Simulation summary

| Formula | Space group | System | Theory | Volume [Å³/atom] |
|---|---|---|---|---|
| Ba₃CaClSbTe₂ | Immm, no. 71 | - | AM05 | 39 |
| AuCa₂Pd₃ | R3̄m, no. 166 | - | hybrid DFT (HSE06) | 20 |
| AlBNP | Pmc2₁, no. 26 | - | DFT (PBEsol) | 11 |
| zinc-blende MgSe | - | - | DFT (PBEsol) | 26 |
| In₄S₃Se | Cm, no. 8 | +1% biaxial strain in the (100) plane | HSE06+D3(BJ) | 27 |
| Cl₂FLu | C2/c, no. 15 | - | r2SCAN-L | 19 |
| C₃NNb₄ | Fmm2, no. 42 | - | hybrid DFT (HSE06) | 11 |
| TiAgAl5 | P4/mmm | - | DFT (PBEsol) | 17 |